Formula  Symmetry  Case  Theory  Remark  Result
NiCoFe₂  Cm  neutral Fe_Ni defect, 36-atom cell  GGA-PBEsol  doubtful: two programs disagree under PBEsol  net spin magnetic moment per cell 63.36 μ_B
ordered In₀.₅Ga₀.₅P₀.₅As₀.₅  P-4m2  Ge_P defect (next to 4 In), 1 in 8  DD-RSH-CAM  doubtful  net spin magnetic moment per cell 1 μ_B
CrRbS₂O₈  P-3  Te_S defect, 1 in 6  r²SCAN  -  net spin magnetic moment per cell 9 μ_B; maximum local spin moment 2.537 μ_B
In₂MnGeO₆  R3  Ga_Mn defect, 1 in 4  r²SCAN+rVV10  doubtful: the moment doesn't fit the electron count, so bands are partly filled on this k-mesh  net spin magnetic moment per cell 15 μ_B; maximum local spin moment 4.278 μ_B